{"compound": "polar o-phase (Pca21) HfO2 (011) film with 8 layers of metal ions and vacuum on both sides", "system": "P along c, adsorption of 2 OH⁻ on the P+ surface and 2 H⁺ on the P− surface per 37 Å²", "method": "r2SCAN+rVV10", "remark": "not checked against measurements; it may have no barrier to the lower form; sensitive to the arrangement of H; only metastable", "vacuum level at the polarization's positive face minus that at its negative face [eV]": 0.70}
{"compound": "polar o-phase (Pca21) Hf0.5Zr0.5O2 (001) film with 4 layers of metal ions and vacuum on both sides", "system": "polar axis along c, alternating Hf and Zr planes, 2 H2O adsorbed on each surface and 1 H⁺ transferred from the positive to the negative surface per 26 Å² cell", "method": "r2SCAN+rVV10", "remark": "not checked against measurements; sensitive to the arrangement of H", "vacuum level at the polarization's positive face minus that at its negative face [eV]": 0.41}
{"compound": "polar o-phase (Pca21) ZrO2 (101) film with 8 layers of metal ions and vacuum on both sides", "system": "polar axis along c, 5 H2O adsorbed on each surface per 37 Å² cell", "method": "r2SCAN+rVV10", "remark": "not checked against measurements; it may have no barrier to the lower form; some molecules are loosely bound and turn easily; sensitive to the arrangement of H; only metastable", "vacuum level at the polarization's positive face minus that at its negative face [eV]": -3.58, "change in ionisation energy from the bare film (from the bulk band edge, mean of both faces) [eV]": -0.39}